Computed values

Compound; Symmetry; Method; Remark; Result
GaVF3; R3m; r2SCAN+U; -; "largest atomic moment 2.27 μB; magnetisation 0.00 T; lead of parallel spins over the best other order -17 meV per magnetic atom"
rhombohedral Fe5Co3; R-3m; r²SCAN; -; "largest atomic moment 2.99 μB; magnetisation 2.44 T; size of the spin polarisation at Fermi level 12 %; lead of parallel spins over the best other order 169 meV per magnetic atom"
tetragonal NiPd2Zn; I4/mmm; r²SCAN; -; "largest atomic moment 0.92 μB; magnetisation 0.23 T; size of the spin polarisation at Fermi level 75 %; lead of parallel spins over the best other order 13 meV per magnetic atom"
triclinic Cs2NiO3; P-1; r2SCAN+U; -; "largest atomic moment 1.93 μB; magnetisation 0.36 T"
monoclinic TlV5S8; Cm; r²SCAN; -; "largest atomic moment 1.67 μB; magnetisation 0.09 T; lead of parallel spins over the best other order -17 meV per magnetic atom"
YbUO4; P4/mbm; r²SCAN; -; "largest atomic moment 0.81 μB; magnetisation 0.00 T; size of the spin polarisation at Fermi level 100 %"
tetragonal Zr6Fe13Sb; I4/mcm; r²SCAN; the magnetic order is undecided; "largest atomic moment 2.82 μB; magnetisation 1.09 T; size of the spin polarisation at Fermi level 8 %; lead of parallel spins over the best other order 0.0 meV per magnetic atom"
trigonal Cu2Cr5Se8; P-3m1; r2SCAN+rVV10; -; "largest atomic moment 3.45 μB; magnetisation 0.65 T; size of the spin polarisation at Fermi level 100 %; lead of parallel spins over the best other order 16 meV per magnetic atom"